When one HCl molecule in densified form of amorphous SiO2 (diffusion bottleneck of a single cell, in an Si7O7 ring, centered 1.89 Å from the closest atom of the guest-free glass, closest contact d(H–O) = 1.53 Å) is calculated with r2SCAN+rVV10 (remark: not checked against measurements; the glass is a bond-switching model; for the intact gas, which may also react with the glass), the bottleneck energy of the easiest permeation path through the glass, relative to the permeant in vacuum is 2.51 eV, the diffusion barrier (highest point on the lowest-barrier path through the glass, relative to the lowest-energy site) is 2.59 eV and the ZPVE contribution to the permeation energy barrier is 0.08 eV. We ran r2SCAN on r2SCAN+rVV10 geometries on one Cl2 molecule in organosilicate glass (SiCOH) in porous form (methyl:Si = 2:3, cell formula Si27C18O45H54) (single-cell bottleneck, center-to-nearest-atom distance 3.03 Å in the pristine glass, closest approach 2.64 Å between Cl and H) (remark: not checked against measurements; the glass is a bond-switching model; for the intact gas, which may also react with the glass; a lower path may be missing) and found that its bottleneck energy of the easiest permeation path through the glass, relative to the permeant in vacuum is -0.12 eV and its diffusion barrier (highest point on the lowest-barrier path through the glass, relative to the lowest-energy site) is 0.09 eV.